Calculated properties

When a neutral aluminum-site vacancy (VAl) (next to 3 Al and 7 Mg) in BaMg$_{7}$Al$_{5}$ [Cm, no. 8] (26-atom simulation cell, with respect to the elemental phases) is calculated with PET-OMAD-S (machine-learned potential), the ΔE$_{f}$ is 0.76 eV.

When a neutral gallium antisite on the lanthanum site (GaLa) in La$_{2}$Rh$_{4}$GaSn$_{3}$ [P$\bar{4}$m2, no. 115] (30-atom simulation cell, with respect to the elemental phases) is calculated with HSE06 hybrid DFT (remark: doubtful: it includes the strain energy of another functional's geometry), the ΔE$_{f}$ is 2.53 eV.

We ran r2SCAN+rVV10 on a neutral In vacancy (site 2 of 4) in In3Se2S2 [R3m] (28-atom cell, from the pure elements) and found that its ΔE$_{f}$ is 0.22 eV.

We ran PET-OMat-S (machine-learned potential) on a neutral silver-site vacancy (VAg) in Mg$_{2}$Y$_{3}$Ag [P4/mmm, no. 123] (24-atom simulation cell, with respect to the elemental phases) and found that its ΔE$_{f}$ is 1.60 eV.

We ran DFT (PBEsol) on a neutral O interstitial in Pd5CuAl6 [P2/m] (24-atom cell, from the pure elements) and found that its ΔE$_{f}$ is -1.50 eV.

We ran r2SCAN+rVV10 on a neutral palladium antisite on the iron site (PdFe) (site 4 of 4) in Fe$_{15}$Pd [Pm$\bar{3}$m, no. 221] (in the iron-rich limit, using a cell of 32 atoms) and found that its ΔE$_{f}$ is 0.22 eV.

We ran DFT (PBEsol) on a neutral Se vacancy (next to 2 Au, 2 Ba and 2 Gd) in BaGdAuSe3 [Cmcm] (36-atom cell, from the pure elements) and found that its ΔE$_{f}$ is 1.86 eV.

We ran PET-OMat-S (machine-learned potential) on a neutral Si vacancy (site 1 of 2) in TiMo2Si2C5 [R3m] (40-atom cell, from the pure elements) and found that its ΔE$_{f}$ is 5.68 eV.

We ran MACE-MPA-0 (machine-learned potential) on a neutral hafnium-site vacancy (VHf) in ordered Hf$_{0.5}$Zr$_{0.5}$Al$_{2}$ [F$\bar{4}$3m, no. 216] (24-atom simulation cell, with respect to the elemental phases) and found that its ΔE$_{f}$ is 2.57 eV.

We ran r2SCAN meta-GGA on a neutral tin-site vacancy (VSn) (8-fold site) in HfSn$_{2}$SiO$_{8}$ [I$\bar{4}$m2, no. 119] (48-atom simulation cell, with respect to the elemental phases) and found that its ΔE$_{f}$ is 11.95 eV.

When a neutral Sc interstitial in Sc7P3 [P63mc] (40-atom cell, Sc-rich) is calculated with HSE06 hybrid DFT (remark: doubtful: it includes the strain energy of another functional's geometry), the ΔE$_{f}$ is 4.04 eV.

We ran WC on neutral interstitial oxygen ($\mathrm{O_{i}}$) in Ca$_{2}$Pt$_{7}$GaP$_{3}$ [I$\bar{4}$m2, no. 119] (26-atom simulation cell, with respect to the elemental phases) (remark: doubtful: it includes the strain energy of another functional's geometry) and found that its ΔE$_{f}$ is -2.05 eV.

When a neutral vanadium-site vacancy ($\mathrm{v_{V}}$) (site 1 of 4) in HfV$_{8}$Mo$_{3}$ [P3m1, no. 156] (36-atom simulation cell, with respect to the elemental phases) is calculated with DFT (PBEsol), the ΔE$_{f}$ is 2.73 eV.

When the neutral phosphorus self-interstitial ($\mathrm{P_{i}}$) in In$_{7}$P$_{6}$Sb [R3m, no. 160] (42-atom simulation cell, with respect to the elemental phases) is calculated with DFT (PBEsol), the ΔE$_{f}$ is 1.82 eV.

We ran r2SCAN+D3(BJ) on the neutral nitrogen self-interstitial ($\mathrm{N_{i}}$) in YScInN$_{3}$ [P2/m, no. 10] (24-atom simulation cell, with respect to the elemental phases) and found that its ΔE$_{f}$ is 2.07 eV.

We ran HSE06 hybrid DFT on a neutral bismuth-site vacancy (VBi) (6-fold site) in MnBi$_{2}$S$_{4}$ [C2/m, no. 12] (28-atom simulation cell, with respect to the elemental phases) (remark: not the ground state; doubtful: it includes the strain energy of another functional's geometry) and found that its ΔE$_{f}$ is 3.57 eV.

We ran r2SCAN meta-GGA on a neutral silicon-site vacancy (VSi) (next to 2 Si and 2 Sn) in Sn$_{5}$Ge$_{3}$Si$_{4}$ [P1, no. 1] (24-atom simulation cell, with respect to the elemental phases) (remark: doubtful) and found that its ΔE$_{f}$ is 1.64 eV.

When a neutral indium-site vacancy (VIn) (12-fold site) in Rh$_{2}$In$_{5}$ [C2/m, no. 12] (in the rhodium-rich limit, using a cell of 28 atoms) is calculated with DFT (PBEsol), the ΔE$_{f}$ is 0.52 eV.

When neutral interstitial carbon ($\mathrm{C_{i}}$) in Ca$_{2}$Pd$_{3}$AuSi$_{4}$ [P$\bar{4}$m2, no. 115] (30-atom simulation cell, with respect to the elemental phases) is calculated with HSE06 hybrid DFT (remark: doubtful: it includes the strain energy of another functional's geometry), the ΔE$_{f}$ is 1.99 eV.

When a neutral bismuth-site vacancy (VBi) (site 2 of 3) in Ba$_{5}$Bi$_{3}$O [Fmmm, no. 69] (36-atom simulation cell, with respect to the elemental phases) is calculated with HSE06 hybrid DFT (remark: doubtful: it includes the strain energy of another functional's geometry), the ΔE$_{f}$ is 2.04 eV.

We ran AM05 on the neutral magnesium self-interstitial ($\mathrm{Mg_{i}}$) in Mg$_{5}$Y$_{3}$ [Cmmm, no. 65] (in the yttrium-rich limit, using a cell of 32 atoms) (remark: doubtful: it includes the strain energy of another functional's geometry) and found that its ΔE$_{f}$ is 1.58 eV.

We ran DFT-LDA on a neutral gold-site vacancy (VAu) (site 4 of 7) in Au$_{14}$CuGe [Amm2, no. 38] (32-atom simulation cell, with respect to the elemental phases) (remark: doubtful: it includes the strain energy of another functional's geometry) and found that its ΔE$_{f}$ is 0.80 eV.

We ran r2SCAN meta-GGA on a neutral gallium antisite on the manganese site (GaMn) (11-fold site) in Mn$_{3}$Ga$_{4}$ [R$\bar{3}$m, no. 166] (in the gallium-rich limit, using a cell of 28 atoms) (remark: doubtful) and found that its ΔE$_{f}$ is 0.55 eV.

We ran DFT (PBEsol) on a neutral Au interstitial in Au3Ag7In2 [P3m1] (48-atom cell, from the pure elements) (remark: doubtful: the cell, or its vacuum, may be too small for this result) and found that its ΔE$_{f}$ is 1.71 eV.

We ran DFT (PBEsol) on a neutral bromine-site vacancy (VBr) in Ca$_{3}$SbBr$_{3}$ [Pm$\bar{3}$m, no. 221] (28-atom simulation cell, with respect to the elemental phases) and found that its ΔE$_{f}$ is 4.19 eV.

We ran HSE06 hybrid DFT on a neutral oxygen-site vacancy (VO) (site 4 of 5) in LiMnPO$_{5}$ [P$\bar{1}$, no. 2] (32-atom simulation cell, with respect to the elemental phases) and found that its ΔE$_{f}$ is 1.25 eV.

When a neutral carbon-site vacancy (VC) (next to 3 Mo and 3 Ta) in ordered Ta$_{0.5}$Nb$_{0.5}$MoC [P3m1, no. 156] (24-atom simulation cell, with respect to the elemental phases) is calculated with DFT (PBEsol), the ΔE$_{f}$ is 2.55 eV.

We ran PET-OMat-S (machine-learned potential) on a neutral cadmium-site vacancy (VCd) (site 1 of 2) in ordered Mg$_{0.25}$Cd$_{0.5}$Zn$_{0.25}$S [R3m, no. 160] (32-atom simulation cell, with respect to the elemental phases) and found that its ΔE$_{f}$ is 3.71 eV.

We ran DFT (PBEsol) on the neutral rubidium self-interstitial ($\mathrm{Rb_{i}}$) in RbNaAgSb [P2$_{1}$/m, no. 11] (32-atom simulation cell, with respect to the elemental phases) and found that its ΔE$_{f}$ is 1.20 eV.

When a neutral rubidium-site vacancy (VRb) in Rb$_{2}$KAt$_{3}$ [P$\bar{3}$m1, no. 164] (24-atom simulation cell, with respect to the elemental phases) is calculated with r2SCAN meta-GGA, the ΔE$_{f}$ is 4.41 eV.

When a neutral oxygen-site vacancy (VO) (5-fold site) in NaBa$_{2}$Ta$_{3}$O$_{9}$ [P$\bar{3}$m1, no. 164] (30-atom simulation cell, with respect to the elemental phases) is calculated with MACE-MPA-0 (machine-learned potential), the ΔE$_{f}$ is 6.01 eV.

We ran HSE06 hybrid DFT on a neutral C vacancy in CrFe2GaC [P4/mmm] (30-atom cell, from the pure elements) (remark: doubtful: it includes the strain energy of another functional's geometry) and found that its ΔE$_{f}$ is -0.55 eV.